Calculated properties

r2SCAN ΔSCF on r2SCAN+rVV10 geometries predicts that a surface Mo atom (bonded to H and 10 Mo; level with the adsorbate-free surface's top heavy atom; one of 2 alike) beside the adsorbed product of the step C5H5* → C5H4* + H* (earlier: Cp is adsorbed alone) on uncovered (110) face of molybdenum (surface concentration Γ = 0.89 nm⁻²) (remark: its lab check passed, but had no case like this; the product may have lower forms) has a Mo 3d5/2 BE (vs. E_F, one-point calibration to experiment) of 227.74 eV, a Mo 3d5/2 binding energy shift relative to the substrate peak of -0.15 eV, a ΔBE_initial(Mo 3d5/2) vs. substrate peak of -0.07 eV and a ΔBE_final(Mo 3d5/2) vs. substrate peak of -0.08 eV.
HSE06 (relaxed in HSE06) predicts that an interstitial H2 in amorphous InGaZnO_x (In:Ga:Zn = 1:1:2) (remark: a learned potential made the glass; not checked against measurements) has a H2 dissociation barrier standard deviation (lowest single hop to M–H + OH, over sites next to voids, defect charge 0) of 0.08 eV and a σ(min. single-hop E_a) over void-adjacent sites (H2 migration, q = 0) of 0.43 eV.
transition-state theory on optB88-vdW//r2SCAN+rVV10 gives RuO4 adsorbed on a full inhibitor layer of 1,2,4-triazole (bound by triazole → C2H2N3* + ½ H2; 5.4 per nm²), less one molecule per cell, on clean (111) facet of Cu (1.48 nm² surface unit cell) (remark: not checked against measurements; the inhibitors move aside, over an unknown barrier; with estimated vibrations) an Arrhenius activation energy of molecular desorption at 250 °C of 2.45 eV, a log10 of the rate constant for non-dissociative desorption in s⁻¹ at 150 °C of -12.2, a log10 of the rate constant for non-dissociative desorption in s⁻¹ at 250 °C of -6.6 and a log10 of the rate constant for non-dissociative desorption in s⁻¹ at 350 °C of -2.8.
detailed balance with unit sticking on RPBE//rev-vdW-DF2 gives CHCCHCCCHCHO adsorbed on Ru(10-11) (remark: the same calculation in rev-vdW-DF2 missed its lab check on binding energies) a log10 k_des(200 °C) in s⁻¹ of -34.5, a log10 k_des(300 °C) in s⁻¹ of -24.7 and a log10 k_des(400 °C) in s⁻¹ of -17.8.
rev-vdW-DF2 on r2SCAN+rVV10 geometries predicts that lone Ga atom on a substrate-free pristine 1T-SnS2 single layer (remark: not checked against measurements) has a cross-layer diffusion barrier from the global-minimum site of 3.47 eV.
r2SCAN predicts that C on Si's site next to N on C's site in 4H-SiC [P63mc] (4H polytype, charge +1, Cs symmetry, local vibrational mode: the highest of 3) (remark: may lie within the host's longitudinal optical band) has a ¹²C→¹³C isotope shift of the harmonic frequency for the defect's C atom of -19.4 cm-1.
B2GP-PLYP-D3(BJ)//ωB97X-D3(BJ) gives gaseous ZrCl3(OAc) (name: (acetato)trichlorozirconium) (remark: not checked against measurements) a vertical ionization energy of 11.31 eV, an adiabatic ionization energy of 10.32 eV, a vertical electron affinity of 0.70 eV, an electron affinity (adiabatic) of 1.20 eV and an E(neutral) − E(anion) at the anion's equilibrium geometry of 1.73 eV.
RPBE//rev-vdW-DF2 gives the reaction cyclo[CH(SiH2)CHCHCHCH]* → cyclo[CH(SiH)CHCHCHCH]* + H* on Si-terminated C54-TiSi2(111) (remark: not checked against measurements) a Δ_rE for separately adsorbed species of -0.22 eV.
B2GP-PLYP-D3(BJ)//ωB97X-D3(BJ) gives the gas-phase dissociative electron attachment e⁻ + 1-C4F8 → CF3CF2CFCF⁻ + F (parent molecule: octafluoro-1-butene) (remark: not checked against measurements) a reaction threshold energy from thermochemistry at 0 K of 2.46 eV.
PBEsol ΔSCF on r2SCAN+rVV10 geometries gives a C atom (in a molecule with no bond to the surface; bonded to N and 3 C; one of 2 alike) of intact adsorbed SiH2(NHtBu)2 on amorphous SiO2 with a surface OH density of 4.1 nm⁻² (surface concentration Γ = 0.69 nm⁻²) (remark: its lab check passed, but had no case like this; one small patch, and a learned potential made the glass; the surface is metastable, as it has a lower form) an E_B(C 1s) (adsorbate-free surface E_vac = 0, calibrated to one experimental line) of 291.10 eV.
transition-state theory on ωB97M(2)//PBE0-D3(BJ) gives the gas-phase reaction TiH(NEtMe)3 → Ti(NEtMe)2 + HNEtMe (remark: not checked against measurements; the saddle lies below the separated products; the program warned about an electronic state; the products need a change of spin) a log10[k∞(200 °C)/s⁻¹] of -9.4, a log10[k∞(300 °C)/s⁻¹] of -5.4 and a log10[k∞(400 °C)/s⁻¹] of -2.6.
PBE0-D3(BJ)/SMD//B3LYP-D4 gives the aqueous cleavage of the Si-O bond of SiF2-O in the ring SiF2O(SiH2O)2 (a cluster model of strained SiO2) by HF with H3O⁺ (reactants plus 3 explicit H2O, preformed etchant complex conc. 1 M, associative mechanism) (remark: this method missed its lab check) a Gibbs energy change ΔG for forming the prereaction complex from the separated reactants at 25 °C of 28.9 kJ mol⁻¹, a ΔG_TS1 referenced to the separate reactants (Si–F bond making and H transfer, T = 25 °C) of 67.3 kJ mol⁻¹, a ΔG of the first intermediate (adduct) vs. separated reactants at 25 °C of 55.1 kJ mol⁻¹, a ΔG of the second intermediate vs. separated reactants (adduct, 25 °C) of 41.4 kJ mol⁻¹ and a Gibbs free energy of the product complex relative to the separated reactants at 25 °C of 15.6 kJ mol⁻¹.
RPBE predicts that Ti_4/c-TaN(100) (clean surface, distorted cubic substrate) (prior to any reaction with the substrate) (remark: the same calculation in r2SCAN+rVV10 missed its lab check; rests on an intact structure that is metastable against reacting with the surface; a soft, vacancy-free slab, unlike the real crystal) has an energy of the heaped or upright form less the flat-lying form of 2.37 eV.
TASK predicts that an O vacancy near the interface of SiO2 on Si0.75Ge0.25(001) strained to Si (1.8 Å into the amorphous SiO2 from interface 1) (remark: one site in one model; shallow levels aren't counted) has a stable charge state across the Si0.75Ge0.25 band gap of 0.00 e.
ωB97M-V//ωB97X-D3(BJ) predicts that the gas-phase dissociation WH3⁺ (rearranged) → WH2⁺ (rearranged) + H (remark: not checked against measurements; a ground state's spin is unsure) has a reaction energy for dissociation at 0 K of 2.62 eV.
rev-vdW-DF2 predicts that an adlayer of NiCp on Ni(111) (1.32 nm² surface supercell) (remark: not checked against measurements) has an average formation energy per adsorbate with respect to solid Ni, CH4 gas and H2 gas, 0.8 adsorbates/nm² of 5.18 eV, an average formation energy per adsorbate with respect to solid Ni, CH4 gas and H2 gas, 1.5 adsorbates/nm² of 5.10 eV, an average formation energy per adsorbate with respect to solid Ni, CH4 gas and H2 gas, 3.0 adsorbates/nm² of 5.14 eV, an average formation energy per adsorbate with respect to solid Ni, CH4 gas and H2 gas, 3.8 adsorbates/nm² of 5.44 eV, an average formation energy per adsorbate with respect to solid Ni, CH4 gas and H2 gas, 4.5 adsorbates/nm² of 5.67 eV and an average formation energy per adsorbate with respect to solid Ni, CH4 gas and H2 gas, 5.3 adsorbates/nm² of 5.94 eV.
LAK on r2SCAN geometries predicts that a Zn atom (bonded to 4 O; 3.67 Å from the defect) at an O vacancy holding one H (charge +1; as H on metal; the missing O was bonded to 4 Zn; nearest metals Zn at 2.0 Å, Zn at 2.1 Å, Zn at 2.2 Å, Zn at 2.6 Å and Zn at 3.6 Å) in amorphous indium zinc oxide with an atomic In:Zn ratio of 1:5 (remark: such values missed their lab check; a learned potential made the glass; includes a lasting rearrangement of the glass; the sign means little, as η is near 1) has a ⁶⁷Zn quadrupolar coupling constant C_Q of 19.1 MHz.
r2SCAN predicts that interstitial Pt in beta-Si3N4 [P63/m] (in its lowest form at each charge) (remark: not checked against measurements) has a lowest eigenvalue of the elastic dipole tensor in charge state 0 (positive for lattice expansion) of 4.7 eV, an intermediate eigenvalue of the elastic dipole tensor in charge state 0 (positive for lattice expansion) of 4.7 eV and a maximum eigenvalue of the elastic dipole tensor P_ij for q = 0 (positive = expansive) of 8.4 eV.
harmonic transition-state theory on rev-vdW-DF2 gives the elementary step Al(CH3)I* + * → AlI* + CH3* on Al-terminated Al3Ta(110) (remark: this method missed its lab check on barriers; the surface itself rearranges; the saddle has no imaginary mode on a rigid slab) a log10 of the reverse rate constant in s⁻¹ at 300 °C, per site at unit coverages of 10.2.
B2GP-PLYP-D3(BJ)//ωB97X-D3(BJ) predicts that the gas-phase dissociation Ni(NH3) → Ni + NH3 (remark: not checked against measurements; a ground state's spin is unsure) has an energy required to break the bond at T = 0 K of 0.66 eV.
ωB97M-V//ωB97X-D3(BJ) gives the reaction TaCl(NH2)⁺(g) → Ta(NH2)(g) + Cl⁺(g) (remark: not checked against measurements; a ground state's spin is unsure) a reaction energy for dissociation at 0 K of 10.77 eV.
r2SCAN+rVV10 gives EtCOOH adsorbed on bare Cu2O(111) (coverage 0.81 per nm², intact) a net Bader charge of the adsorbate of 0.02 e and an adsorption-induced change in vacuum level, ΔE_vac of -0.65 eV.
RPBE ΔSCF on r2SCAN+rVV10 geometries gives a C atom (in C2H6Si; bonded to 3 H and Si, and to W of the surface) of the adsorbed product of the step SiMe3* → SiMe2* + Me* (earlier: SiMe3(NMe2) dissociates at its bond to NMe2) on uncovered (110) face of tungsten (surface concentration Γ = 0.88 nm⁻²) (remark: not checked against measurements; the product may have lower forms) a C 1s binding energy plus the adsorbate-free surface's work function, minus the 1s binding energy of C bonded to 3 H and one Si in gas-phase Me3SiNMe2 of -1.01 eV.
HSE06 on r2SCAN geometries gives an O atom (neighbours Zn at 1.93 Å (which has 4 O), Zn at 2.04 Å (4 O), Zn at 2.09 Å (5 O), In at 2.13 Å (5 O); 2.58 Å from the defect) at an O vacancy holding one H (charge +1; as H on metal; the missing O was bonded to 2 In, 1 Ga and 1 Zn; nearest metals Ga at 2.0 Å, In at 2.3 Å, Zn at 2.3 Å, In at 2.4 Å and Zn at 3.3 Å) in a-InGaZnO4 (remark: such values missed their lab check; a learned potential made the glass; the sign means little, as η is near 1) a ¹⁷O quadrupolar coupling constant C_Q of 1.82 MHz and an asymmetry parameter η of the electric field gradient tensor of 0.91.
PBEsol ΔSCF on HSE06 geometries predicts that an Al atom (bonded to 5 O at 1.77 to 2.10 Å; 2.0 Å into the amorphous Al2O3 from the interface) in a stack of Ge(001)–Al2O3 interface (remark: atoms' shifts narrowly missed their lab check; one small model of the interface; the frozen core made Al's shifts 12% off in test molecules) has a core-level shift (CLS) of Al 2p from its mean binding energy at interior sites of the amorphous Al2O3 of -0.04 eV, an initial-state contribution to the Al 2p core-level shift relative to the mean line inside the amorphous Al2O3 of 0.20 eV and a core-hole screening contribution to the Al 2p shift with respect to the average line in the interior of the amorphous Al2O3 of -0.24 eV.
transition-state theory on r2SCAN+rVV10 predicts that the reaction Si-O + H2O → Si-OH + H-O of one molecule with one Si-O bond in Si2N2O (amorphous) (at a typical Si–O–Si linkage of 128°, breaking bond 1.64 Å, target Si bonded to 1 O and 3 N, leaving O to 2 Si) (remark: not checked against measurements; a learned potential made the glass; the attacked bond doesn't fully break; no tunnelling or back reaction) has a log10(A/s⁻¹) at 900 °C (ZPE term included in A) of 11.8.
PBE0-D3(BJ)//ωB97X-D3(BJ) gives the gas-phase dissociative ionization e⁻ + Te(NHMe)2 → Te(NHMe) + NHMe⁺ (rearranged) + 2 e⁻ (remark: not checked against measurements) a reaction threshold energy from thermochemistry at 0 K of 8.04 eV.
HSE06 gives a Si vacancy in Si-I (charge -1, spin 1/2, about C2v symmetry, nucleus: Si with 3 Si at 2.35 to 2.40 Å, with the most spin, mean of 2 alike) (remark: not the lowest state that a search found; the ground state is unsure; the isotropic part lacks core polarization) a ²⁹Si A-tensor principal component of least magnitude of -343 MHz, an intermediate-magnitude principal value of the ²⁹Si hyperfine tensor of -347 MHz and a silicon-29 hyperfine interaction along the principal axis of strongest coupling of -420 MHz.
HSE06 on r2SCAN geometries gives an In atom (neighbours O at 2.05, 2.16, 2.16, 2.21 and 2.38 Å; nearest metal Zn at 3.19 Å; 2.38 Å from the defect) at an O vacancy (charge +2; the missing O was bonded to 3 In and 1 Ga; nearest metals In at 2.0 Å, In at 2.4 Å, In at 2.7 Å, Ga at 2.9 Å and In at 3.2 Å) in a-In–Ga–Zn–O with cation ratio In:Ga:Zn = 4:2:3 (remark: such values missed their lab check, which had only other elements; a learned potential made the glass; the sign means little, as η is near 1) a ¹¹⁵In quadrupolar coupling constant C_Q of -295 MHz and an asymmetry parameter η of the electric field gradient tensor of 0.91.
r2SCAN predicts that Pca2₁ HfO2 with 12.5% B on cation sites, compensated by vacancies on 3.12% of O sites (mechanically free, single Hf28B4O62 SQS, monodomain, long axis as 1, polarization as 3, sign of P taken from the fluorite reference) (remark: not checked against measurements) has a piezoelectric stress coefficient e33 of -0.90 C/m2, a piezoelectric stress coefficient e31 of -1.49 C/m2, a piezoelectric stress coefficient e32 of -0.79 C/m2, a piezoelectric stress coefficient e15 of -0.32 C/m2 and a piezoelectric stress coefficient e24 of 0.23 C/m2.
transition-state theory with Eckart tunneling on r2SCAN-D4//ωB97X-D3(BJ) predicts that the gas-phase reaction Mo(CO)5 + cyclo[NHSiH2NHSiH2] → MoH(cyclo[NSiH2NHSiH2])(CO)5 (second reactant: a molecular model of a silazane ring of two Si; surface modeled: silicon nitride) (remark: not checked against measurements; a structure keeps a stray imaginary mode) has a base-10 logarithm of the limiting high-pressure rate constant k_∞ in cm³ molecule⁻¹ s⁻¹ at 100 °C of -25.6, a base-10 logarithm of the limiting high-pressure rate constant k_∞ in cm³ molecule⁻¹ s⁻¹ at 200 °C of -23.3, a base-10 logarithm of the limiting high-pressure rate constant k_∞ in cm³ molecule⁻¹ s⁻¹ at 300 °C of -21.8 and a base-10 logarithm of the limiting high-pressure rate constant k_∞ in cm³ molecule⁻¹ s⁻¹ at 400 °C of -20.7.
TASK predicts that the H interstitial at Si3N4/polar Al0.25Ga0.75N interfaces (in the amorphous Si3N4 layer adjoining the N face of Al0.25Ga0.75N, (000-1), 5.4 Å away from interface 2, the +1 charge state binding to 1 N, the -1 state to 1 Si) (remark: one site in one model; not converged with the cell's size; the same calculation in HSE06 missed its lab check) has an E(+1/-1) − E_V, with E_V of Al0.25Ga0.75N of 2.96 eV.